Li2MgSiTe3Se (Cm) by r2SCAN+rVV10 → bulk modulus K 33 GPa
GdGaO3 (Pnma), (010) surface, against: SiC by DFT-r2SCAN (remark: about 0.8 eV less on a face of like energy) → IE (semilocal DFT) 6.95 eV, semilocal EA 2.35 eV
tau7-Fe2Al3Si3 by DFT-r2SCAN → bulk modulus K 157 GPa
GeSi7 (R-3m) by DFT-r2SCAN → crystal density 2.74 g/cc, E_hull (compound itself excluded from the hull) 4 meV per atom, cohesive energy of the solid 4.57 eV per atom
Ga2Nb3O8 (Cm) by DFT-r2SCAN → crystal density 4.69 g/cc, E_hull (compound itself excluded from the hull) 125 meV per atom, cohesive energy of the solid 6.02 eV per atom
SrCa5Ge2Se4S4 (Cm) by r2SCAN+rVV10 → computed band gap Eg 1.36 eV
CaZn15S16 (Pm) by r2SCANh → cell volume per atom 20.1 Å3/atom
Hf4InBi2N2 (P63/mmc) by DFT-r2SCAN → crystal density 12.08 g/cc, E_hull (compound itself excluded from the hull) 35 meV per atom, cohesive energy of the solid 5.62 eV per atom, electronic DOS g(EF) 0.34 per eV per atom
Ni3Ga3Si4 (Im-3m) by DFT-r2SCAN → crystal density 6.12 g/cc, E_hull (compound itself excluded from the hull) 85 meV per atom, cohesive energy of the solid 4.36 eV per atom, electronic DOS g(EF) 0.16 per eV per atom
cubic Pt3Al by DFT-r2SCAN → cell volume per atom 14.7 Å3/atom
SrHg4TeS4 (C2) by r2SCAN+rVV10 → G 15 GPa, Young modulus 37 GPa
Ta6Mo5Pt (Immm), (001) face by DFT-r2SCAN → E_surf 2.77 J/m2
TlTbS2 (R-3m) by r2SCAN+rVV10 → formation energy per atom -1.73 eV per atom
CsBe3Si5P9 (P2221) by DFT-HSE06 → computed band gap Eg 0.00 eV
ScWO4 (Cmmm) by r2SCAN+U → largest local moment 0.45 Bohr magnetons, magnetisation μ0M 0.00 T, E(lowest non-FM order) − E(FM) -2 meV per magnetic atom
Y2Zr5O13 (P-1), O vacancy by the study of a defect (r2SCAN, against HSE06's band edges) → O vacancy formation energy under O-poor conditions with the Fermi level at mid-gap -2.66 eV
VNi4Pt6Au3 (P4/mmm) by DFT-r2SCAN (remark: the magnetic order is undecided) → net spin moment 0.34 μB/atom
Ga4O5F2 (C2/m) by r2SCAN+rVV10 → crystal density 5.68 g/cc, cohesive energy of the solid 4.82 eV per atom
CaHfO3 (P42mc), (100) face by DFT-r2SCAN → E_surf 1.30 J/m2
V2AlB6 (R3m) by DFT-r2SCAN → formation energy per atom -0.46 eV per atom
BaSrScGaSnO3 (P4/nmm), (100) face by DFT-r2SCAN → E_surf 0.66 J/m2
Li3AlSb2 (Cmce), interstitial H by r2SCAN+rVV10 → single-atom hydrogen binding energy in the host -1.36 eV, effective volume of one added hydrogen atom 9.3 Å³, change in total magnetic moment of the cell on adding one H atom 0.36 Bohr magnetons
Ba2YCu3O7 (Pmmm) by DFT-r2SCAN → bulk modulus K 126 GPa [measured: bulk modulus 70.8 GPa (295 K, bulk YBCO with microcracks)]
beta-Ag3VO4 by DFT-HSE06 → computed Eg^dir 2.36 eV, computed band gap including spin-orbit coupling 1.98 eV